Calculated properties

Task: estimate the r2SCAN meta-GGA result for the (001) surface of tetragonal LaC2 (space group I4/mmm) (6.5 Å film) (remark: doubtful).
Answer: vacuum work function 3.83 eV

Q: What does DFT (PBEsol) give for a CoNiSi₄(101) slab (space group P4/mmm) (6.2 Å film)?
A: The vacuum work function is 5.04 eV.